With DFT (LDA), we obtain for Al2InN6Sc3 [Cm, no. 8] (remark: doubtful: it includes the strain energy of another functional's geometry) a formation energy per atom of -1.82 eV per atom.